O2 interstitial in amorphous In-Ga oxide with a cation ratio of In:Ga = 1:2 by DD-PBE0 (remark: a learned potential made the glass; not checked against measurements; it may sooner change its charge at most sites; a lower hop is often missed; one hop doesn't show how mobile it is; the sites that gave a value needn't be typical) -> standard deviation over sites beside voids of the lowest single-hop barrier (charge 0, O2 moves to another place) 0.91 eV